DFT results

N_O near the a-HfO2/a-InGaZn4O7 interface, 0.5 Å deep in a-InGaZn4O7, measured from interface 1 | HISS (remark: one site in one model; its depth differs with its charge; the same calculation in HSE06 missed its lab check) | transition level above valence band of amorphous InGaZn4O7 (+2/+1): 2.23 eV
interstitial O near the interface of amorphous Al2O3 on amorphous InGaZn4O7, 7.0 Å into the amorphous InGaZn4O7 from interface 2, bonded to 1 In + 3 Zn at charge +2, bonded to 1 Ga + 2 In + 1 Zn at charge -2 | HISS (remark: one site in one model; the defect moves or rebonds away from this site; not converged with the cell's size; the same calculation in HSE06 missed its lab check) | transition level above valence band of amorphous InGaZn4O7 (0/-2): 1.94 eV